DFT results

| crystal | system | method | remark | out-of-plane IR intensity per cell [km/mol] |
|---|---|---|---|---|
| alpha-cristobalite SiO2 (101) surface carrying 4.9 × 10¹⁴ single silanols/cm² | band of the umbrella of CH3 bonded to Si (3 modes per cell) at the reacting site before the step O-SiMe3* + HfCl4 → O-HfCl3* + SiMe3Cl (earlier: SiMe3(NMe2) binds at O-H and loses NMe2 as HNMe2), 1.6 nm² cell | r2SCAN+rVV10 | not checked against measurements | 19 |
| H-saturated Si(100)-2×1 (two H per dimer, one on each Si) | band of the antisymmetric C-H stretch of CH2 bonded to C and N (3 modes per cell) at the reacting site after the step Si-H* + Hf(NEt2)4 → Si-Hf(NEt2)3* + HNEt2, 1.2 nm² cell | rev-vdW-DF2 | not checked against measurements; the product may have lower forms | 24 |
| amorphous InGaZnO4 with 6.9 OH per nm² | band of the Ga-O stretch of OH bonded to Ga and Hf (one mode per cell) at the reacting site after the step O-H* + HfCl4 → O-HfCl3* + HCl, 1.2 nm² cell | rev-vdW-DF2 | not checked against measurements; one small patch, and a learned potential made the glass; the product may have lower forms | 18 |
| (-111) facet of monoclinic HfO2 hydroxylated to 2.3 terminal and 2.3 bridging OH sites per nm² | band of the bend of OH bonded to two Hf (the higher in wavenumber of 2 such; 2 modes per cell) at the reacting site before the step O-H* + MoOCl4 → O-MoOCl3* + HCl, 1.3 nm² cell | DFT (PBEsol) | not checked against measurements; other bonds also changed, which the equation doesn't show | 0.7 |
| NH2/NH-terminated β-Si3N4(0001) (6.0 NH2 nm⁻², 6.0 NH nm⁻²) | band of the Si-N stretch of NH2 bonded to Hf and Si (2 modes per cell) at the reacting site after the step N-HfCl(NH2)2* + NH3 → N-Hf(NH2)3* + HCl (earlier: HfCl4 binds at N-H and loses Cl as HCl, then NH3 replaces the grafted group's Cl with NH2, releasing HCl (twice)), 1.5 nm² cell | DFT (PBEsol) | not checked against measurements; the product may have lower forms; less sure, as it couples to atoms that were held | 8.2 |
| clean Ru(0001) | band of the rock of CH3 bonded to C (mixed with the twist of CH2 bonded to C and Zn; the highest in wavenumber of 4 such; one mode per cell) at the reacting site before the step ZnEt* → Zn* + Et* (earlier: ZnEt2 dissociates at its bond to Et), 1.0 nm² cell | DFT (PBEsol) | not checked against measurements | 0.0 |